Calculated properties

[HSE06 hybrid DFT] ScZrCo2 (Cmmm): D(E) averaged from about 0.4 eV below to about 0.4 eV above EF = 0.378 states/eV per atom, DOS spin polarization near EF = 30.94 %, largest atomic spin magnetic moment = 1.590 μB
[r2SCAN meta-GGA] Zr2HfNbSe8 (C2/m), -1% biaxial strain in the (100) plane: D(E) averaged from about 0.4 eV below to about 0.4 eV above EF = 0.330 states/eV per atom
[DFT (PBEsol)] PbO2 (Pnma): D(E) averaged from about 0.4 eV below to about 0.4 eV above EF = 0.578 states/eV per atom, relative total energy (Pnnm phase taken as zero) = 38.62 meV atom⁻¹
[r2SCAN+rVV10] MoZr3STe7 (P3m1, #156): D(E) averaged from about 0.4 eV below to about 0.4 eV above EF = 0.431 states/eV per atom